crystal, space group, system, theory, remark, result
manganosite (manganous oxide), -, "(001) surface plane, 11.1 Å thick film", DFT-PBE, not the ground state, total magnetic moment per atom 2.43 μ_B/atom
trigonal Mo₃VN₄, P3̄m1, "manganese on the vanadium site, 1 in every 4 substituted", DFT-PBEsol, doubtful, unit-cell edge length a 2.811 Å; c lattice constant 11.02 Å; average distance from the dopant site to its 6 nearest neighbors 2.076 Å; relative change in volume per atom -0.439 %
hexagonal NiPdSi(101̄0) slab, P6̄2m, 21.2 Å thick film, DFT-PBE, -, DOS within ~0.2 eV of E_F 0.290 states/eV per atom
tetragonal Ru₂NbTa(110) slab, P4/mmm, 8.7 Å thick film, DFT-PBEsol, -, work function Φ 4.91 eV
orthorhombic Al₂CuAg₂(010) slab, Immm, 3.9 Å thick film, DFT (LDA), doubtful: it includes the strain energy of another functional's geometry, γ_surf 1.41 J/m^2
monoclinic ZrHfSe₂Te₂, P2/m, "nanosheet, 1 monolayer", PBE+D3(BJ), -, average nearest-neighbor distance ⟨d_NN⟩ 2.747 Å; thickness between the outermost atoms 3.777 Å; unit-cell edge length a 3.762 Å; b-axis lattice constant 6.635 Å
beta-chromium heminitride, P3̄1m, "carbon on the nitrogen site (site 1 of 2), 1 in every 9 substituted", DFT (r2SCAN), -, substitutional energy 0.96 eV
YCl (yttrium monochloride), -, "sulfur on the chlorine site in a sheet, 12.5% S substitution", DFT-PBEsol, -, thickness between the outermost atoms 6.222 Å; average distance from the dopant site to its 3 nearest neighbors 2.589 Å; change in the in-plane area per atom 4.907 %
cubic aluminium nitride, F4̄3m, "neutral missing nitrogen atom, 54-atom host supercell", DFT (r2SCAN), -, highest spin moment of any atom 0.026 μ_B
Ti2HgSn, Pmmm, "Bi substituting for Sn, 25% Bi", DFT-PBEsol, -, DOS within ~0.4 eV of E_F 0.818 states/eV per atom
orthorhombic Pd₃RbKTe₄, Fdd2, -, WC, -, hole eff. mass (directional harmonic avg.) 0.737 m₀
Hf3TiCN3, R3m, "B substituting for N (site 1 of 3), 16.7% B", BLYP, -, DOS within ~0.4 eV of E_F 0.308 states/eV per atom
cubic CrH₂ (chromium(II) hydride), Fm3̄m, "zirconium on the chromium site, 1 in every 8 substituted", DFT-PBE, not the ground state, DOS within ~0.4 eV of E_F 0.550 states/eV per atom; spin polarization ratio near the Fermi energy 13.19 %; net magnetic moment of the simulation cell (spin only) 7.474 μ_B; highest spin moment of any atom 1.465 μ_B
triclinic AlGa₅P₆, P1, "neutral phosphorus antisite on the gallium site (site 5 of 5), 24-site supercell, all Δμ = 0 relative to the elemental phases", PET-OMat-S (machine-learned potential), -, E_form 2.42 eV
monoclinic Bi₃SbSe₃Te₃, Cm, -, PBE+D3(BJ), -, "E_mix (ref. Sb₄Se₃Te₃ and Bi₄Se₃Te₃, both C2/m) -1.252 meV atom⁻¹"
NiAs-type PtSb(101̄0) slab, -, 11.0 Å thick film, vdW-DF-C09, doubtful: it includes the strain energy of another functional's geometry, γ_surf 0.99 J/m^2